Calculated properties

With r2SCAN meta-GGA, we obtain for Ca3Sc2Si3O12 [Ia-3d] (at 300 K) a cubic forces at classical thermal displacements percent of harmonic of 14, a four phonon percent of heat carrying phonons scattering of 4 and a tunnelling percent of conductivity of 19.

Calculations on Hf on Ge's site in HfGeO4 [I41/a] (in the growth that favours it most) with r2SCAN with HSE06 band edges (remark: further charges may be stable) yield a formation energy with Fermi level in mid gap of 0.65 eV.